tetragonal Y5RhAu4 (P4/mmm), (110) face, 7.5 Å film
functional: PET-MAD-S 1.6 (machine-learned potential)
surface energy: 1.1 J/m2

Mo3Pd13 (Amm2)
functional: HSE06
density of states within about 0.4 eV of the Fermi level: 0.570 states/eV per atom

orthorhombic Mg5Rh6Bi (Cmmm), (010) face, 6.6 Å film
functional: r2SCAN+SOC
density of states within about 0.2 eV of the Fermi level: 0.618 states/eV per atom

rhombohedral BaIrRhCu (R3m), (11-20) face, 6.5 Å film
functional: PBEsol
calculated band gap: 0.0 eV

monoclinic Mo2SeTe3 (Pm)
functional: r2SCAN+rVV10+SOC
remark: doubtful: it includes the strain energy of another functional's geometry
formation energy: -0.4 eV/atom

monoclinic MgAg2SiSSe3 (Cm), Cl substitutional on Se (ClSe) (site 1 of 2), 1 in 12
functional: r2SCAN+D3(BJ)-ATM
remark: doubtful: it includes the strain energy of another functional's geometry
substitution energy: 0.2 eV

tetragonal Rh8Cu (I4/mmm)
functional: BLYP
density of states within about 0.2 eV of the Fermi level: 1.715 states/eV per atom

hexagonal VSe2 (P-6m2), 2D sheet, 2 layers
functional: r2SCAN+D3(BJ)
ionization potential: 5.6 eV

trigonal Mg3Y3IrAgCu (P3), neutral Ag antisite on the Mg site (AgMg), 27-atom cell
functional: r2SCAN
density of states within about 0.4 eV of the Fermi level: 0.706 states/eV per atom

Ag3Al7, (110)-oriented film, about 12 Å thick ({551} on the underlying cubic axes), with In for the outermost Al
functional: HSE06
work function: 4.0 eV

orthorhombic Sc5Ge2Te2 (Cmce), neutral Sc vacancy defect (VSc) (14-fold site), 36-atom cell
functional: LDA
density of states within about 0.4 eV of the Fermi level: 0.784 states/eV per atom

trigonal CaTlSbCl6 (P312), (11-20) face, 10.5 Å film
functional: PBEsol
ionization potential: 6.7 eV

orthorhombic Ag4Cu (Cmcm), (100) face, 5.9 Å film
functional: LDA
remark: doubtful: it includes the strain energy of another functional's geometry
surface energy: 1.5 J/m2

Li2MgZnN2 (R3m), neutral Mg vacancy, 24-atom cell, from the pure elements
functional: SevenNet-l3i5 (machine-learned potential)
formation energy: 3.9 eV

Mg4AgIn5, (110) film, about 9 Å thick, with Ga for the outermost In
functional: HISS
density of states within about 0.2 eV of the Fermi level: 0.454 states/eV per atom

orthorhombic FeRu3Ga2 (Amm2)
functional: HSE06
calculated band gap: 0.0 eV